Task: estimate the HISS result for a (010)-oriented monoclinic ordered Sn0.5Ge0.5Te surface [Cm, no. 8] (4.3 Å film).
Answer: computed bandgap energy 1.04 eV

Task: estimate the LAK result for a neutral Sn_{i} center in trigonal SnC [P3m1, no. 156] (30-atom cell, C-rich) (remark: doubtful: it includes the strain energy of another functional's geometry).
Answer: defect formation energy 7.95 eV

Task: estimate the r2SCAN result for LaPtNi3Pd [Imma].
Answer: N(E) within ~0.4 eV of EF 0.976 states/eV per atom, polycrystalline shear modulus in the Voigt-Reuss-Hill approximation 62.81 GPa, E_VRH 166.5 GPa, Poisson's ratio (Hill) 0.325, longitudinal sound speed in the polycrystalline material 4.734 km/s and speed of sound (shear waves, polycrystal) 2.409 km/s

Q: What does r2SCAN give for CaPt3B [Pm]?
A: The a is 3.991 Å, the b is 3.991 Å and the c is 4.930 Å.

Task: estimate the r2SCAN result for a S_{I} center in a sheet of CdI2 (1 in 24).
Answer: cell spin magnetic moment 1 μ_B

Task: estimate the r2SCAN result for a Fe_{V} center (site 1 of 3) in orthorhombic HfV3O8 [Pmmm, no. 47] (1 in 9).
Answer: N(E) within ~0.4 eV of EF 0.282 states/eV per atom, spin polarization ratio near the Fermi energy 89.74 %, cell spin magnetic moment 12 μ_B and largest local magnetic moment (spin contribution) 3.983 μ_B

Q: What does PBEsol give for triclinic ZrWTa2C4 [P-1, no. 2] (remark: doubtful: it relaxed to a cell whose proportions differ from the given one's by over 8%)?
A: The atomic volume is 11.1 Å³/atom.

Q: What does HSE06 give for a neutral V_{Ga} center (next to 1 N) in orthorhombic Ga3BNP3 [Amm2, no. 38] (32-atom cell)?
A: The computed largest Eg near the Fermi energy is 0.424 eV and the computed occupied-unoccupied gap is 0.000 eV.

When bulk Ca2SnO4 (Pbam) is measured, the band gap is 5.05 eV.
Q: What does SG4 give for a (100)-oriented orthorhombic Ca2SnO4 surface [Pbam, no. 55] (8.6 Å film)?
A: The computed bandgap energy is 1.81 eV.

Task: estimate the PBEsol result for a (100)-oriented orthorhombic Ti3AuAl2 surface [Cmmm, no. 65] (3.9 Å film).
Answer: computed bandgap energy 0.00 eV

Task: estimate the PET-OMAD-S (machine-learned potential) result for a neutral Au_{Ga} center (site 1 of 2) in tetragonal Sc4AuGa3 [P4/mmm, no. 123] (32-atom cell, from the pure elements).
Answer: defect formation energy -0.31 eV

Task: estimate the MACE-MPA-0 (machine-learned potential) result for monoclinic Zr2Pt2TeS2Se5 [Pm, no. 6] (remark: doubtful: it includes the strain energy of another functional's geometry).
Answer: formation enthalpy -0.76 eV/atom

Task: estimate the MACE-MPA-0+D3(BJ) (machine-learned potential) result for an Au_{Bi} center in eulytite (Bi4Si3O12) (1 in 8).
Answer: substitution energy 5.58 eV

Q: What does PBEsol give for hexagonal Au5Cu [P-62m, no. 189]?
A: The atomic volume is 16.2 Å³/atom.

Q: What does HSE06 give for a neutral Cu_{P} center in hexagonal YCuP [P63/mmc, no. 194] (24-atom cell)?
A: The N(E) within ~0.4 eV of EF is 0.440 states/eV per atom.

Task: estimate the PBEsol result for a neutral V_{Zn} center (site 1 of 2) in monoclinic CdHg3Zn2Te6 [Pm, no. 6] (24-atom cell, from the pure elements).
Answer: defect formation energy 1.88 eV

Q: What does r2SCAN give for a (110)-oriented Heusler ScPd2Sn surface (4.6 Å film)?
A: The surface energy γ is 1.17 J m⁻².

Q: What does r2SCAN give for hexagonal TaNbInC [P-6m2, no. 187]?
A: The a is 3.170 Å and the c is 14.41 Å.

Task: estimate the HSE06 result for a two-dimensional (2D) nanosheet of tetragonal Cu2CrSe4 [P-42m, no. 111] (1 layer).
Answer: computed bandgap energy 1.03 eV

Q: What does HSE06 give for a neutral V_{Zn} center (next to 2 S and 2 Se) in monoclinic MgZn2S2Se [Cm, no. 8] (36-atom cell, from the pure elements) (remark: doubtful: it includes the strain energy of another functional's geometry)?
A: The defect formation energy is 4.83 eV.

Task: estimate the LDA result for monoclinic MgZnGa [C2/m, no. 12].
Answer: N(E) within ~0.2 eV of EF 0.300 states/eV per atom

Q: What does HSE06 give for the (100) surface of LaYO2Te [I4mm] (4.0 Å film)?
A: The ionization energy is 4.26 eV.

Q: What does r2SCAN+D3(BJ) give for a vanadium substitutional on Zr (site 3 of 3) in monoclinic HfZr3S6Se2 [P2/m, no. 10] (1 in 6)?
A: The a is 6.325 Å, the b is 3.647 Å, the c is 11.90 Å, the average of the 6 shortest interatomic distances from the doping site is 2.484 Å and the volume change per atom is -2.414 %.

Task: estimate the PBEsol result for monoclinic Mg2Hg2ZnCd3S8 [Pm, no. 6] (remark: doubtful: it relaxed to a cell whose proportions differ from the given one's by over 8%).
Answer: atomic volume 23.6 Å³/atom

Task: estimate the HSE06 result for the (100) surface of Na2UO4 [Pbam] (11.4 Å film).
Answer: electron affinity (EA) 3.12 eV

Q: What does PBEsol give for cubic TaCoNiAl [F-43m, no. 216]?
A: The bulk elastic modulus is 218 GPa.

Q: What does r2SCAN give for orthorhombic AgTaSeS2 [Cmcm, no. 63]?
A: The formation enthalpy is -0.72 eV/atom.

Q: What does HSE06 give for a Pb_{Cd} center (site 4 of 4) in monoclinic MgCd4S3Se2 [Cm, no. 8] (1 in 16)?
A: The substitution energy is 1.06 eV.

Q: What does r2SCAN give for a Sn_{In} center (site 1 of 8) in triclinic ordered InP0.75Sb0.25 [P1, no. 1] (1 in 16)?
A: The substitution energy is 1.20 eV.

Task: estimate the PET-OMat-S (machine-learned potential) result for a Ba_{La} center in orthorhombic LaRu2AlO6 [Pmn21, no. 31] (1 in 4).
Answer: substitution energy 2.95 eV

Task: estimate the r2SCAN result for a Sc_{Li} center in LiNbO3-type LiTaO3 (1 in 8).
Answer: a 5.188 Å, c 13.87 Å, average of the 6 shortest interatomic distances from the doping site 2.138 Å and volume change per atom 2.526 %

Q: What does HSE06 give for a Sn_{Zr} center (site 1 of 2) in hexagonal Zr4C2TeSe [P-6m2, no. 187] (1 in 16)?
A: The substitution energy is 5.62 eV.